Crystal, System, Functional, Remark, Result
Si(111):H (1 H per top Si), "etch step (*Si)GeCl3 + HF(g) + H2O(g) → *SiH + GeCl3F(g) + H2O(g) (HF breaking the last Ge-Si back bond, with H2O as the proton's relay), 1.15 nm² supercell", r2SCAN+rVV10, -, barrier ZPE correction (referenced to the adsorbed initial state) -0.11 eV; ZPE correction to ETS (referenced to the separated reactants) 0.04 eV; ΔZPE for co-adsorption of both molecules prior to reaction 0.15 eV; ΔE_ZPE (separated reactants → separated products) 0.00 eV
clean Ge(001) 2×1, "reaction GeH3SiH3(g) → GeH2SiH3* + H* (dissociative adsorption) at the two atoms of one dimer (bare Ge and bare Ge), surface cell area 2.56 nm²", r2SCAN+rVV10, -, "zero-point vibrational contribution to the activation energy out of the adsorbed precursor state -0.04 eV; zero-point correction to ETS, with the separated reactants as the zero of energy -0.03 eV; ΔE_ZPE of adsorption, prior to reaction 0.01 eV; zero-point vibrational contribution to the energy of reaction, with the separated reactants as the zero of energy and the product as the final state 0.02 eV"
"hydroxylated α-Al2O3(0001), with 15.3 bridging OH per nm²", "reaction O-H* + (O)2Ta(NtBu)(NEt2)* → (O)3Ta(NtBu)* + HNEt2 (later ligand exchange; following O-H* + Ta(NtBu)(NEt2)3 → O-Ta(NtBu)(NEt2)2* + HNEt2 and then O-H* + O-Ta(NtBu)(NEt2)2* → (O)2Ta(NtBu)(NEt2)* + HNEt2; the grafted Ta is bonded to two O and one OH of the surface), 1.37 nm² surface cell", r2SCAN+rVV10, -, "zero-point correction to the reaction barrier -0.10 eV; ZPE correction to the reaction energy, to the separated products 0.01 eV"
α-cristobalite SiO2(101) surface with 4.9 single silanol groups/nm², "reaction O-AlCl2* + N2H4 → O-AlCl(NHNH2)* + HCl (co-reactant's ligand exchange; following O-H* + AlCl3 → O-AlCl2* + HCl; the grafted Al is bonded to one O and one OH of the surface), 1.63 nm² surface cell", r2SCAN+rVV10, the saddle covers only part of the step, ZPVE correction to ΔE‡ referenced to the adsorbed reactants -0.09 eV; ΔZPE‡ relative to the separated reactants 0.00 eV
unpassivated RuO2(110) surface, "etch step SF6(g) → 2 F (each on 1 Ru) + SF4 (near the surface, with no covalent bond to it) (SF6 breaking its S-F bond), surface unit cell of 1.18 nm²", r2SCAN+rVV10, r2SCAN+rVV10's magnetism here may be an artefact, ZPE correction to Ea (from the adsorbed state) -0.09 eV; ZPE(TS) − ZPE(separated reactants) -0.08 eV; zero-point vibrational energy correction to the adsorption energy before reaction 0.02 eV; difference in zero-point vibrational energy between the product and the separated reactants -0.11 eV
"hydroxylated anatase TiO2(001), with 4.7 terminal OH per nm²", "reaction OH* + MeSO3H → O3SMe* + H2O (surface group's replacement), 1.28 nm² cell", r2SCAN+rVV10, the saddle covers only a later part of the step, "ZPVE correction to the barrier height, referenced to the path's starting point 0.00 eV; zero-point correction to ETS, with the separated reactants as the zero of energy 0.09 eV"
β-Si3N4(0001) with 6.0 NH2 and 6.0 NH per nm², "etch step (*N)HfF3 + HCl(g) → *NH + HfClF3(g) (HCl breaking the last Hf-N back bond; once the site has reacted with 2 HF; Hf in place of the reacting Si atom; the site also has a dative bond to *NH2), 1.50 nm² cell", r2SCAN+rVV10, -, ZPE correction to Ea (from the adsorbed state) -0.16 eV; ZPE(TS) − ZPE(separated reactants) 0.03 eV; ZPVE correction to ΔE_rxn (separated products relative to separated reactants) 0.10 eV
"hydroxylated hexagonal La2O3(0001), with 10.0 OH per nm²", "reaction O-Zr(NMe2)3* + H2O → O-Zr(NMe2)2(OH)* + HNMe2 (co-reactant's ligand exchange; following O-H* + Zr(NMe2)4 → O-Zr(NMe2)3* + HNMe2; the grafted Zr is bonded to one O and two OH of the surface), 1.20 nm² cell", r2SCAN+rVV10, the saddle covers only a later part of the step, "ZPVE correction to the barrier height, referenced to the path's starting point -0.02 eV; zero-point correction to ETS, with the separated reactants as the zero of energy 0.16 eV"
HfF4(100), "ligand transfer F* + AlCl(CH3)2 → Cl* + AlF(CH3)2, which hands Cl to a top Hf atom (originally bonded to 6 F; already with 1 Cl in place of as many F), 1.52 nm² cell", r2SCAN+rVV10, the saddle may be that of another motion, ZPE correction to Ea (from the adsorbed state) -0.02 eV; ZPE(TS) − ZPE(separated reactants) 0.04 eV